| Formula | Method | Remark | Thermochemical threshold energy at 0 K [eV] |
|---|---|---|---|
| Ta(NH2)4⁻ + NH2 channel of dissociative attachment to Ta(NH2)5 in the gas phase | CCSD(T)//ωB97X-D3(BJ) | not checked against measurements | 3.63 |
| gas-phase ion-pair formation e⁻ + Pd(MeCp)(allyl) → Pd(allyl)⁺ + MeCp⁻ + e⁻ | r2SCAN-D4//ωB97X-D3(BJ) | not checked against measurements | 8.02 |
| the gas-phase ion-pair formation e⁻ + SiH2(NMe2)2 → SiH2(NMe2)⁻ + NMe2⁺ (rearranged) + e⁻ | PBE0-D3(BJ)//ωB97X-D3(BJ) | not checked against measurements | 8.63 |
| gas-phase dissociative electron attachment e⁻ + V(NtBu)I3 → VI3 + NtBu⁻ | PBE0-D3(BJ)//ωB97X-D3(BJ) | not checked against measurements; the double hybrid and the other functionals disagree | 3.60 |